First-principles data

compound & symmetry & system & functional & computed band-gap energy [eV] & experiment \\
\hline
MnZr$_{2}$B$_{4}$ & Immm & - & HSE & 0.0 & - \\
Zn$_{3}$Hg$_{2}$MgS$_{6}$ & P3m1 & at 1.5 gigapascals & LMBJ & 2.1 & - \\
Zn$_{3}$BaSi & R3m & in the unit cell of BaAu$_{3}$Si & r2SCAN+SOC & 0.0 & - \\
LiH$_{2}$PO$_{3}$S & Cm & - & HSE & 5.9 & - \\
InScY$_{2}$N$_{4}$ & Cmmm & (001) plane strained biaxially by -2.4% & PBE0 & 2.5 & - \\
ZnMgO$_{2}$ & P4/nmm & - & r2SCAN0 & 5.0 & Mg0.5Zn0.5O (alloy): band gap = 4.5 eV (film, metastable solid solution) \\
RhZrAs & F$\bar{4}$3m & - & r²SCAN & 1.5 & - \\
CaPtAsN & P4/nmm & - & HSE03 & 0.0 & - \\
SiGe & P6$_{3}$mc & - & HSE & 1.1 & Si0.5Ge0.5 (alloy, amorphous): optical gap = 1.43 eV (film, hydrogenated a-Si,Ge:H, about 50 at.% Ge, magnetron sputtered, Tauc plot) \\
La$_{6}$AsP$_{3}$Se$_{2}$ & C2 & (100) plane strained biaxially by +0.8% & HSE & 0.0 & - \\
BiRh$_{2}$Fe$_{2}$Ba$_{2}$As$_{3}$ & C2 & - & HSE & 0.0 & - \\
HgZnSn2Sb4 & I-4 & - & rVV10 & 0.0 & - \\
AlIn$_{3}$P$_{2}$Sb$_{2}$ & Pmm2 & - & HISS+SOC & 1.0 & - \\
CaCdAsH & P63mc & - & B3PW91 & 2.3 & - \\
Sn$_{3}$Sc$_{3}$Sr$_{2}$BaH$_{3}$ & R32 & - & r²SCAN & 0.0 & - \\
Cd$_{2}$Pt$_{3}$ & C2/m & - & DFT-LDA & 0.0 & - \\
CdGaSbS & R3m & - & HSE & 0.9 & - \\
Au$_{2}$AsPO$_{8}$ & C2 & +3.6% uniaxial strain parallel to [010] & PBEsol+D3(BJ) & 1.8 & - \\
CuRu$_{2}$W & P4/mmm & - & DFT-LDA & 0.0 & - \\
AgAlS2 & P42/m & on the lattice of AgAlSe2 & HSE & 4.1 & unstrained AgAlS2 (chalcopyrite, I-42d): band gap = 3.13 eV \\
InSbO4 & Cmcm & on the lattice of InAsO4 & DD-PBE0 & 3.5 & - \\
ZnMgBa$_{2}$Ge$_{2}$ & P$\bar{4}$m2 & - & DFT-LDA & 0.0 & - \\
HfSeTe & P$\bar{3}$m1 & - & HSE06+D3(BJ) & 0.0 & - \\
In$_{2}$K$_{3}$I$_{5}$ & C2/m & - & HSE & 2.9 & - \\